SrCaSn in F-43m
functional: r2SCAN meta-GGA
Ca–Sn nearest-neighbor distance: 3.37 Å
Sr–Sn nearest-neighbor distance: 3.37 Å

Ca3PdP2 in Pnma
functional: HSE06 hybrid DFT
calculated minimum direct energy gap: 0.76 eV
calculated band gap with SOC: 0.70 eV

KNa2NpO5 in Immm
functional: r2SCAN meta-GGA
E_form: -2.4 eV per atom

Ti5NiZn4 in P4/mmm
functional: r2SCAN meta-GGA
maximum ρλ over the transport axes: 21.5 ×10⁻¹⁶ Ω m²
charge-current spin polarization Pj: -4 %